Computed values

1. Ru thermal ALD on Ru(0001) with Ru(dmpd)2 as precursor and HCOOH as co-reactant, doses: 10 Pa for 2 s then 100 Pa for 10 s, with 5 s purges, dmpd: 2,4-dimethylpentadienyl: a mean-field microkinetic model on optB88-vdW//rev-vdW-DF2 (worse than guessing on published processes) (remark: this model missed its lab check; the model has no sink for the precursor's carbon, so any that stays limits growth; self-limited growth) net Ru loading per cycle at T = 400 °C 1.1 atoms/nm²